Computed values

Within GGA-PBEsol, TaCo2 (space group Cmmm) is found to have a formation enthalpy of -0.27 eV atom⁻¹.
Ca2Pt3Rh (space group #166) was studied in HSE06 hybrid DFT, where its c33 equals 253.3 GPa, its c44 equals 64.73 GPa, its Poisson's ratio from the Hill-averaged bulk and shear moduli equals 0.287, its aggregate compressional wave velocity VP equals 4.538 km/s, its shear sound speed (polycrystalline) equals 2.481 km/s and its Debye temperature derived from elastic moduli equals 312.4 K.
O3SrZn2 (space group #71) was studied in r2SCAN meta-GGA, where its wavenumber of the lowest-lying optical phonon at the Brillouin zone centre (negative if imaginary) equals 95.61 1/cm, its mean high-frequency relative permittivity equals 4.145 and its orientationally averaged refractive index in the long-wavelength limit equals 2.036.
Within r2SCAN meta-GGA, W2MoB2 (space group P4/mbm) is found to have a bulk resistivity at room temperature of 20.1 μΩ-cm.
Cu2MgPd3 (space group #164) was studied in MACE-MPA-0 (machine-learned potential) (remark: without LO-TO splitting), where its highest phonon wavenumber at q = 0 (without LO–TO splitting) equals 294 1/cm.
Within rVV10, BiF6NO2 (space group #65) is found to have a formation enthalpy of -1.41 eV atom⁻¹.
AgNa2P (space group #63) was studied in r2SCAN meta-GGA, where its calculated electronic band gap equals 0.98 eV.
Within HSE06 hybrid DFT, Nb4Cu (space group C2/m) (remark: without LO-TO splitting) is found to have a highest phonon wavenumber at q = 0 (without LO–TO splitting) of 217 1/cm.
Br6PdSe2 (space group #2) (pressure: 2 GPa) was studied in M06-2X, where its calculated electronic band gap equals 4.49 eV.
PtRhSi (space group #216) was studied in TM, where its DOS near EF (about ±0.2 eV) equals 0.324 states/eV per atom and its avg. Fermi velocity vF equals 8.997 10⁵ m/s.
Within r2SCAN meta-GGA, CuIn4Ni (space group #123) (pressure: 3 GPa) is found to have an atomic volume of 19.4 Å^3/atom.
ZrNbMo (space group Imma) was studied in vdW-DF-C09, where its calculated electronic band gap equals 0.00 eV.